{"formula": "HfPb2O6", "sg": "P4_2/mnm", "xc": "DFT-r2SCAN", "distance to the next valence band [eV]": 0.21}
{"formula": "MgTe2F10", "sg": "Ibam", "xc": "r²SCAN+rVV10", "distance to the next valence band [eV]": 0.00}
{"formula": "C15H19NO4", "sg": "P-1", "xc": "r²SCAN+rVV10", "distance to the next valence band [eV]": 0.25}
{"formula": "CuBaSbSe3", "sg": "Pbam", "xc": "r²SCAN+rVV10", "distance to the next valence band [eV]": 0.00}
{"formula": "Mg2ScSbO6", "sg": "R3", "xc": "DFT-r2SCAN", "distance to the next valence band [eV]": 0.01}
{"formula": "RaLi4N2", "sg": "I4_1/amd", "xc": "DFT-r2SCAN", "distance to the next valence band [eV]": 0.00}
{"formula": "C10H18N2O8Zn", "sg": "P2_1/c", "xc": "r²SCAN+rVV10", "distance to the next valence band [eV]": 0.07}
{"formula": "HgBaO2", "sg": "R-3m", "xc": "DFT-r2SCAN", "distance to the next valence band [eV]": 0.00}
{"formula": "TlAg2AsCl6", "sg": "R3", "xc": "r²SCAN+rVV10", "distance to the next valence band [eV]": 0.00}
{"formula": "Ba2RbCl5", "sg": "Immm", "xc": "r²SCAN+rVV10", "distance to the next valence band [eV]": 0.16}
{"formula": "Bi3Se4Br", "sg": "C2/m", "xc": "r²SCAN+rVV10", "distance to the next valence band [eV]": 0.02}
{"formula": "PaNaRb2Se4", "sg": "P2/m", "xc": "r²SCAN+rVV10", "distance to the next valence band [eV]": 0.16}
{"formula": "YbReN3", "sg": "C2/c", "xc": "DFT-r2SCAN", "distance to the next valence band [eV]": 0.00}
{"formula": "AgHoSe2", "sg": "P2_12_12_1", "xc": "DFT-r2SCAN", "distance to the next valence band [eV]": 0.26}
{"formula": "Ti3La2O9", "sg": "P6_3/m", "xc": "DFT-r2SCAN", "distance to the next valence band [eV]": 0.03}
{"formula": "C14H26N4", "sg": "P-1", "xc": "r²SCAN+rVV10", "distance to the next valence band [eV]": 1.66}